With PBEsol+SOC, we obtain for CuUPO (space group P4/nmm) (remark: doubtful) a magnetic moment of 0.36 μB per atom.

With PBEsol, we obtain for the (1 0 0) facet of TiAl3-type Pt₃V (7.7 Å thick film) a magnetic moment of 0.16 μB per atom.

Calculations on L12 CrCo3 (space group Pm-3m) with PBEsol (remark: doubtful) yield a magnetic moment of 0.08 μB per atom.

With PBEsol, we obtain for a slab model of the (101) surface of PdPt₂Fe₃ (thickness ≈ 10 Å, indexed as {301} in the underlying tetragonal cell, Ag substituted for the outermost Pt) a magnetic moment of 1.61 μB per atom.

With HSE12s, we obtain for the (110) surface of Ba2CaFeO6 (space group Fm-3m) (11.5 Å film) a magnetic moment of 0.40 μB per atom.

With LDA, we obtain for Mn₅B₂Ga (space group I4/mcm) a magnetic moment of 0.97 μB per atom.

With HSE06, we obtain for Ru₂MnAs (space group Fm-3m) a magnetic moment of 1.02 μB per atom.

With r2SCAN, we obtain for the (10-10) surface of NbCrP (space group P-62m) (5.5 Å film) a magnetic moment of 0.50 μB per atom.